Calculated properties

[AFQMC] rhombohedral CMgN2 (space group R-3m, No. 166): cohesive energy per atom = 5.394 eV per atom
[PET-OMat-S (machine-learned potential)] cubic chromium germanide Cr7Ge (space group Pm-3, No. 200): lowest q = 0 optical phonon frequency ν_opt (minus sign if imaginary) = 152.2 cm⁻¹
[LDA] trigonal barium magnesium antimonide Ba2MgSb2 (space group P-3m1, No. 164): electronic density of states near the Fermi level (within about 0.2 eV) = 0.096 states/eV per atom
[HSE06] tetragonal potassium sodium vanadium oxide KNa2VO4 (space group I-42m, No. 121), at 2.5 GPa: calculated band gap = 5.70 eV